We ran RPBE//rev-vdW-DF2 on the Ru(CO)₅* fragmentation step giving Ru(CO)₄* + CO* on an Ru(0001) slab (remark: this method puts whole depositions too far uphill; a ligand is bound by another atom than usual) and found that its reaction energy with each species adsorbed separately is -0.45 eV.
When the reaction SiCH3* + H* → CH4* + Si* on Sc/Si-terminated ScSi(010) (axes c < a < b) is calculated with optB88-vdW//rev-vdW-DF2 (remark: not checked against measurements), the reaction energy with each species adsorbed separately is -0.33 eV.
When the reaction SiF* → F* + Si* on Si-terminated NbSi2(10-12) precovered with 13.7 Si per nm² (in-plane cell area 1.53 nm²) is calculated with rev-vdW-DF2 (remark: not checked against measurements; the surface itself rearranges; the layer has a lower arrangement that the search missed), the reaction energy with each species adsorbed separately is -0.36 eV.
We ran r2SCAN+rVV10 on the reaction Si2H5* → SiH2* + SiH3* (decomposition of an adsorbed fragment; the group's SiH3 moves to a surface Si atom that is two bonds from its site, and its Si atom bonds to a surface Ge atom that is two bonds from its site) at the two atoms of one dimer (Si-Si2H5 and Si-H) on otherwise clean Si₀.₅Ge₀.₅(001)-2×1 with its in-plane lattice constant fixed to that of Si (strain −2.0%) (A = 2.36 nm² per surface cell) (remark: not checked against measurements; one random arrangement of the alloy; the reference surface isn't in its lowest form) and found that its ΔE_rxn, product at the best site found is -0.81 eV.